DFT-PBE predicts that the (110) surface of alpha-elemental iron (11.8 Å film) has a work function of 4.9 eV. Experimentally, it has a work function of 5 eV (single crystal, (110) face).

DFT-PBE gives the (110) surface of cubic sodium thallide (NaTl) [#221] (16.3 Å film) a work function of 2.9 eV.

DFT-r2SCAN predicts that the (10-10) surface of ZrN [P63/mmc] (11.0 Å film) has a work function of 4.0 eV. In the lab, ZrN (Fm-3m) shows a work function of 3.9 eV.

DFT-PBEsol predicts that the (110) surface of orthorhombic ZrTaSi4 [#22] (6.4 Å film) has a work function of 4.2 eV.